HSE06 hybrid DFT predicts that Sr2TaNbN2O4 [P4cc] has a calculated band gap of 2.7 eV.
r2SCAN meta-GGA predicts that Bi2InO4F [C2/m] (-0.8% biaxial strain in the (001) plane) has a calculated band gap of 2.7 eV.
rVV10 predicts that C₈H₈BrNO₂ [P2₁, monoclinic] (strained +4.5% in shear between [100] and [010]) (remark: doubtful: the cell isn't fully relaxed) has a calculated band gap of 2.3 eV.
DFT (PBEsol) predicts that Hf₂SeS [P3̄m1, trigonal] has a calculated band gap of 0.0 eV.
r2SCAN meta-GGA gives Ta2TiSiC4 [P3m1] (+2% biaxial strain in the (10-10) plane, other dimensions held) a calculated band gap of 0.0 eV.
HSE06 hybrid DFT gives ErLi2Au3 [P4/mmm] (on the lattice of LaLi2Au3) a calculated band gap of 0.0 eV.
optB88-vdW predicts that RuIrO₄ [Cmmm, orthorhombic] (ε_[010] = +3%, uniaxial) has a calculated band gap of 0.0 eV.
HSE06+D3 predicts that C12H10Cl2HgN2O4 [P-1] (-4.5% biaxial strain in the (001) plane, other dimensions held) has a calculated band gap of 3.5 eV.
HSE06 hybrid DFT gives Zr₃Ni₄Sb₂As₂ [I4̄2m, tetragonal] a calculated band gap of 0.8 eV.
GW (G₀W₀@r²SCAN) gives CsLiZrF₆ [P312, trigonal] (+3% (0001) biaxial strain, out-of-plane dimension fixed) a calculated band gap of 10.7 eV.
PBEsol+DMFT predicts that PrNi₅ [P6/mmm, hexagonal] (remark: 4f levels left out) has a calculated band gap of 0.0 eV. In the lab, PrNi5 (P6/mmm) shows a band gap of 0 eV (hexagonal, a metal, no gap).
DFT-LDA predicts that Rb₃IrH₆ [Fm3̄m, cubic] (external pressure of 3 GPa) has a calculated band gap of 3.2 eV.
HSE06 hybrid DFT predicts that Ti₂W₂C₃ [R3̄m, rhombohedral] has a calculated band gap of 0.0 eV.
HSE06 hybrid DFT predicts that Hg₅Al₂ [I4/mmm, tetragonal] (external pressure of 2.5 GPa) has a calculated band gap of 0.0 eV.
DFT-LDA gives Sr₃NbFe₂S₉ [P3̄m1, trigonal] a calculated band gap of 0.0 eV.
mBEEF predicts that C₇H₈N₄Te [P2₁, monoclinic] (ε_biax = -3% in the (010) plane) has a calculated band gap of 1.8 eV.
DFT (PBEsol) predicts that In₂Ga₅PAs₆ [R3m, rhombohedral] has a calculated band gap of 0.0 eV.
DD-RSH-CAM predicts that HfO2 [Pbcn] (-1.5% uniaxial strain along [001]) has a calculated band gap of 7.6 eV. Measurements on unstrained HfO2 (amorphous) find a band gap of 5.7 eV (electron energy loss spectroscopy).
vdW-DF-cx gives Pb₃Ti₂O₅F₄ [I4/mmm, tetragonal] (external pressure of 4 GPa) a calculated band gap of 1.7 eV.
TASK predicts that CaLaRu₄Ge₄ [P4/mmm, tetragonal] (using the CaLaCo₄Ge₄ cell parameters) has a calculated band gap of 0.0 eV.
HSE06 hybrid DFT predicts that RbYSe₂ [R3̄m, rhombohedral] has a calculated band gap of 2.8 eV.
optB86b-vdW predicts that Mo₂Co [I4/mcm, tetragonal] has a calculated band gap of 0.0 eV.
DD-PBE0 gives KB₂BiO₆ [R3̄, rhombohedral] a calculated band gap of 4.3 eV.
HSE06 hybrid DFT gives TaNbV₂Se₆ [R3, rhombohedral] a calculated band gap of 0.0 eV.